{"formula": "lone Au adatom on stepped Pd(111) at the B step (triangular microfacet)", "xc": "transition-state theory on RPBE with PBEsol's prefactor", "remark": "the same calculation in r2SCAN+rVV10 missed its lab check on barriers; the slab's magnetism may be an artefact", "terrace hopping rate per path at 25 °C [s⁻¹]": 2.2e+10, "terrace hopping rate per path at 100 °C [s⁻¹]": 5e+10}
{"formula": "lone Zr adatom on stepped Pt(111) at the B step (triangular microfacet)", "xc": "transition-state theory on PBEsol", "remark": "the same calculation in r2SCAN+rVV10 missed its lab check on barriers; the adatom is metastable, as it's lower once it enters or rearranges the surface", "terrace hopping rate per path at 25 °C [s⁻¹]": 1.5e+09, "terrace hopping rate per path at 100 °C [s⁻¹]": 6.8e+09, "terrace hopping rate per path at 250 °C [s⁻¹]": 3.8e+10, "terrace hopping rate per path at 400 °C [s⁻¹]": 9.8e+10}
{"formula": "one Hf adatom at the A step of Re(0001), the step with a square microfacet", "xc": "transition-state theory on PBEsol with r2SCAN+rVV10's prefactor", "remark": "the same calculation in r2SCAN+rVV10 missed its lab check on barriers", "terrace hopping rate per path at 25 °C [s⁻¹]": 8.2e+09, "terrace hopping rate per path at 100 °C [s⁻¹]": 2.3e+10}
{"formula": "a single In adatom at an A step (with a square microfacet) of Au(111)", "xc": "transition-state theory on PBEsol with r2SCAN+rVV10's prefactor", "remark": "the same calculation in r2SCAN+rVV10 missed its lab check on barriers; only a scale, as the barrier is under 3 kT", "terrace hopping rate per path at 25 °C [s⁻¹]": 5.4e+10, "terrace hopping rate per path at 100 °C [s⁻¹]": 9.7e+10, "terrace hopping rate per path at 250 °C [s⁻¹]": 1.9e+11, "terrace hopping rate per path at 400 °C [s⁻¹]": 2.7e+11}
{"formula": "lone Pt adatom on stepped Mg(0001) at the B step (triangular microfacet)", "xc": "transition-state theory on PBEsol with r2SCAN+rVV10's prefactor", "remark": "the same calculation in r2SCAN+rVV10 missed its lab check on barriers; the adatom is metastable, as it's lower once it enters or rearranges the surface; the prefactor is assumed, and may be tenfold off", "terrace hopping rate per path at 25 °C [s⁻¹]": 9.9e+07, "terrace hopping rate per path at 100 °C [s⁻¹]": 7.2e+08, "terrace hopping rate per path at 250 °C [s⁻¹]": 6.9e+09, "terrace hopping rate per path at 400 °C [s⁻¹]": 2.4e+10}
{"formula": "stepped Ta(110) surface with a single W adatom at a close-packed step", "xc": "transition-state theory on RPBE with PBEsol's prefactor", "remark": "the same calculation in r2SCAN+rVV10 missed its lab check on barriers", "terrace hopping rate per path at 25 °C [s⁻¹]": 1.5, "terrace hopping rate per path at 100 °C [s⁻¹]": 400, "terrace hopping rate per path at 250 °C [s⁻¹]": 240000, "terrace hopping rate per path at 400 °C [s⁻¹]": 8.4e+06}
{"formula": "one Pd adatom at the A step of Ag(111), the step with a square microfacet", "xc": "transition-state theory on PBEsol with r2SCAN+rVV10's prefactor", "remark": "the same calculation in r2SCAN+rVV10 missed its lab check on barriers; only a scale, as the barrier is under 3 kT", "terrace hopping rate per path at 25 °C [s⁻¹]": 1.3e+11, "terrace hopping rate per path at 100 °C [s⁻¹]": 2.2e+11, "terrace hopping rate per path at 250 °C [s⁻¹]": 4.1e+11, "terrace hopping rate per path at 400 °C [s⁻¹]": 5.9e+11}
{"formula": "one Au adatom at the A step of Rh(111), the step with a square microfacet", "xc": "transition-state theory on r2SCAN+rVV10 with PBEsol's prefactor", "remark": "this method missed its lab check on barriers; the slab's magnetism may be an artefact; only a scale, as the barrier is under 3 kT", "terrace hopping rate per path at 250 °C [s⁻¹]": 5.8e+10, "terrace hopping rate per path at 400 °C [s⁻¹]": 1.1e+11}